Simulation summary

Task: estimate the r2SCAN+rVV10 result for a shorted capacitor of tetragonal (P4mm) PbTiO3 (001) between Ag(001) electrodes (16 cation planes thick, ending in TiO2 below and PbO above, fcc Ag strained to fit the film, abrupt single-domain model, polarized toward the top interface, at the interface that the polarization points toward) (remark: not checked against measurements; the electrode is strained by up to 5.0%).
Answer: areal number density of film Pb to electrode Ag contacts 6.6 per nm², shortest distance from a film lead atom to an electrode silver atom 2.82 angstrom and average Pb(film)–Ag(electrode) contact distance 2.82 angstrom

Task: estimate the DD-PBE0 on HSE06 geometries result for the H_{i}–V_{B} center in c-BN (charge +1, spin 3/2, about C3v symmetry, nucleus: B with 4 N at 1.55 to 1.56 Å, 3.12 Å from the atom with the most spin, mean of 3 alike) (remark: a state with opposed spins is lower; not HSE06's ground state).
Answer: a_iso(¹¹B) -1.04 MHz, ¹¹B anisotropic hyperfine constant b (A∥ = a + 2b) 0.47 MHz, e²qQ/h for ¹¹B 0.26 MHz and Voronoi atomic spin population ρ 0.000 electrons

Q: What does rev-vdW-DF2 give for the reaction MoO2Br2* → MoOBr2* + O* on Si-terminated Mo3Si(110) precovered with 14.8 H per nm² (1.35 nm² cell) (remark: this method missed its lab check on clean surfaces' barriers; the layer rearranges into a higher form than its reference, and a lower one may exist; the barrier may be too high, as the path starts above the reactants' lowest state)?
A: The activation energy from the adsorbed reactant is 1.32 eV.

Task: estimate the LAK on r2SCAN geometries result for an O atom (bonded to 1 In and 3 Zn; to 4 Zn without the defect; 3.04 Å from the defect) at an O vacancy holding two H (charge 0; as two H on metals; the missing O was bonded to 1 Ga and 3 Zn; nearest metals Zn at 1.9 Å, Zn at 2.0 Å, Zn at 2.5 Å, Ga at 3.2 Å and Zn at 3.3 Å) in amorphous In-Ga-Zn oxide (In:Ga:Zn = 2:1:3) (remark: such values missed their lab check; a learned potential made the glass).
Answer: C_Q(¹⁷O) -2.42 MHz

Task: estimate the rev-vdW-DF2 on r2SCAN+rVV10 geometries result for one Kr atom in amorphous MgAl2O4 (remark: not checked against measurements; a learned potential made the glass; in some cells a lower path may be missing, or the top is approximate, as no saddle converged).
Answer: energy barrier for permeation from the gas phase to the highest saddle point on the most favourable path through the glass, median across 5 simulation cells 5.78 eV and activation energy for diffusion, from the most stable site to the top of the easiest path through the glass (median of 5 cells) 4.08 eV

Task: estimate the r2SCAN+rVV10 result for rutile TiO2 with 1 Ga for Ti and 1 P for Ti in 16 formula units (lowest arrangement found, stress-free, space group P1) (remark: not checked against measurements; the rutile cell can't hold a distortion that may lower it).
Answer: O contribution to the valence band maximum 0.97, fraction of Ti character at the bottom of the conduction band 0.95 and fraction of O character at the bottom of the conduction band 0.05

Q: What does r2SCAN+rVV10 give for a single Se atom on a pristine freestanding 1H-WS2 monolayer (saddle-point configuration for penetration) (remark: bonds of the sheet break open; new bonds form within the sheet)?
A: The separation from the middle plane of the host sheet is 0.25 angstrom, the Bader effective charge of Se is -0.12 e, the magnetic moment on Se within the projector augmented-wave sphere is 0.00 Bohr magnetons, the shortest distance between the guest Se and the S atoms of the sheet is 2.27 angstrom, the shortest distance between the guest Se and the W atoms of the sheet is 2.43 angstrom and the maximum atomic displacement in the sheet is 1.40 angstrom.

Q: What does ωB97M-V/SMD//B3LYP-D4 give for aq. HO2⁻ oxidation of Si(OH)2F-GeH3 (Si-Ge bond, cluster model for SiGe) (reactants plus 3 explicit H2O, etchant conc. 1 M, multistep oxidative route) (remark: this method missed its lab check; the change with temperature is unreliable; the vibrations don't confirm a saddle; ωB97M-V's barriers for Ge and SiGe are far above those from measured etch rates)?
A: The Δ‡G at 80 °C (greatest increase from the reactants or any preceding local minimum) is 34.0 kJ/mol and the log10 of the Eyring rate constant per bond (s⁻¹) at 80 °C and 1 M etchant is 7.8.